Crystal  Symmetry  Theory  Result
LiSr3RuO6  R-3c  r2SCAN  rms displacement at 298 K (Li, c) 0.135 Å; rms displacement at 298 K (Li, perpendicular to c) 0.160 Å; rms displacement at 298 K (Sr, c) 0.077 Å; rms displacement at 298 K (Sr, perpendicular to c) 0.076 Å; rms displacement at 298 K (Ru, c) 0.061 Å; rms displacement at 298 K (Ru, perpendicular to c) 0.059 Å
Cs2AgTaS4  Fddd  r2SCAN+rVV10  rms displacement at 298 K (Cs, a) 0.203 Å; rms displacement at 298 K (Cs, b) 0.181 Å; rms displacement at 298 K (Cs, c) 0.161 Å; rms displacement at 298 K (Ag, a) 0.109 Å; rms displacement at 298 K (Ag, b) 0.186 Å; rms displacement at 298 K (Ag, c) 0.230 Å
Mn2ScInO6  R3  r2SCAN+U  rms displacement at 298 K (Mn, c) 0.068 Å; rms displacement at 298 K (Mn, perpendicular to c) 0.063 Å; rms displacement at 298 K (Sc, c) 0.070 Å; rms displacement at 298 K (Sc, perpendicular to c) 0.063 Å; rms displacement at 298 K (In, c) 0.067 Å; rms displacement at 298 K (In, perpendicular to c) 0.063 Å
Ba3Ca2Si2N6  C2/c  r2SCAN  rms displacement at 298 K (Ba, a) 0.093 Å; rms displacement at 298 K (Ba, b) 0.090 Å; rms displacement at 298 K (Ba, c) 0.091 Å; rms displacement at 298 K (Ca, a) 0.086 Å; rms displacement at 298 K (Ca, b) 0.089 Å; rms displacement at 298 K (Ca, c) 0.097 Å
Ca2TaWO6  P21/c  r2SCAN+U  rms displacement at 298 K (Ca, a) 0.082 Å; rms displacement at 298 K (Ca, b) 0.079 Å; rms displacement at 298 K (Ca, c) 0.087 Å; rms displacement at 298 K (Ta, a) 0.054 Å; rms displacement at 298 K (Ta, b) 0.053 Å; rms displacement at 298 K (Ta, c) 0.055 Å
dicalcium ferrite  Pnma  r2SCAN+U  rms displacement at 298 K (O, a) 0.093 Å; rms displacement at 298 K (O, b) 0.085 Å; rms displacement at 298 K (O, c) 0.084 Å
Na6Pb3P4S16  R3m  r2SCAN  rms displacement at 298 K (Na, c) 0.175 Å; rms displacement at 298 K (Na, perpendicular to c) 0.215 Å; rms displacement at 298 K (Pb, c) 0.133 Å; rms displacement at 298 K (Pb, perpendicular to c) 0.149 Å; rms displacement at 298 K (P, c) 0.114 Å; rms displacement at 298 K (P, perpendicular to c) 0.113 Å
AgGaSeS  I212121  r2SCAN  rms displacement at 298 K (Ag, a) 0.205 Å; rms displacement at 298 K (Ag, b) 0.158 Å; rms displacement at 298 K (Ag, c) 0.184 Å; rms displacement at 298 K (Ga, a) 0.112 Å; rms displacement at 298 K (Ga, b) 0.111 Å; rms displacement at 298 K (Ga, c) 0.111 Å